First-principles data

formula, symmetry, method, energy of formation [eV/atom]
Zr2Te3Se, P-3m1, r2SCAN+rVV10, -1.18
Eu3GaO6, "Cmc2_1, orthorhombic", r²SCAN, -2.91
ScRhCuIn, F-43m, r²SCAN, -0.57
GdCuS2, "P2_1/c, monoclinic", r²SCAN, -1.59
Sr2Pd12Ge7, "P-6, hexagonal", r²SCAN, -0.63
Cs2PaNpSe4, "P2/m, monoclinic", r2SCAN+rVV10, -1.67
Na2Zn3F8, "C2/m, monoclinic", r²SCAN, -2.71
C28H20CuN6O8S2, "P-1, triclinic", r2SCAN+rVV10, -0.15